Compound & Symmetry & System & Functional & Result \\
\hline
LaYHgZn & F-43m & - & DFT-PBEsol & lowest optical phonon at the zone centre (negative if imaginary) 72.77 cm⁻¹ \\
RbScGeCl6 & P312 & -0.75% (10-10) biaxial strain & hybrid DFT (HSE06) & volume 31.9 Å³ per atom \\
Pt3Cu & P4/mmm & - & DFT (r2SCAN) & density of states within about 0.2 eV of the Fermi level 1.315 states/eV per atom; mean Fermi velocity 3.573 10⁵ m/s; Drude plasma energy (mean over directions) 7.200 eV; Drude plasma energy (in the basal plane) 7.630 eV; Drude plasma energy (along c) 6.251 eV; resistivity times mean free path, ρλ (mean over directions) 5.200 10⁻¹⁶ Ω m² \\
PbMg3Zn2Se6 & Cm & - & DFT (r2SCAN) & hole mass (harmonic mean over directions) 1.231 m_e; highest zone-centre vibration of the computed cell 321.1 cm⁻¹ \\